Task: estimate the r2SCAN+SOC result for P replacing Ge (next to 2 Ge and 2 Sn) in ordered Sn0.5Ge0.5 [Cm] (1 of 18 replaced).
Answer: density of states within about 0.4 eV of the Fermi level 0.123 states/eV per atom